Computed values

## reaction Ru(Me-amd)2(CO)2(g) + 4 HCOOH(g) → Ru(s) + 4 HCN(g) + 10 CO(g) + 11 H2(g), Me-amd: N,N'-dimethylacetamidinate
ωB97M-V with measured sublimation enthalpies results
remark: this method missed its lab check
change in enthalpy on reaction, ΔH, at 298 K: 12.93 eV

## net reaction Mo(CH2CHCHCH2)3(gas) + 6 N2H4(gas) → Mo(solid) + 12 HCN(gas) + 15 H2(gas)
CCSD(T) with measured sublimation enthalpies results
change in enthalpy on reaction, ΔH, at 298 K: 6.57 eV